Computed values

3C-SiC (#216), P-H pair (P_Si–H_i), 3C polytype, charge +1, spin 1/2, about C3v symmetry, nucleus: Si with 4 C at 1.86 to 1.92 Å, 2.66 Å from the atom with the most spin, mean of 3 alike by HSE06 hybrid DFT (remark: this charge is never the stable one; the isotropic part lacks core polarization) → smallest-magnitude principal value of the ²⁹Si hyperfine tensor -35.7 MHz, intermediate-magnitude principal value of the ²⁹Si hyperfine tensor -36.8 MHz, largest-magnitude principal value of the ²⁹Si hyperfine tensor -40.1 MHz
c-Si, Au-Sn pair (Au_Si–Sn_Si), charge +1, spin 1, about C3v symmetry, nucleus: Si with 4 Si at 2.36 to 2.37 Å, 5.73 Å from the atom with the most spin, mean of 3 alike by HSE06 hybrid DFT (remark: the ground state is unsure; the isotropic part lacks core polarization) → smallest-magnitude principal value of the ²⁹Si hyperfine tensor -4.01 MHz, intermediate-magnitude principal value of the ²⁹Si hyperfine tensor -4.21 MHz, largest-magnitude principal value of the ²⁹Si hyperfine tensor -9.17 MHz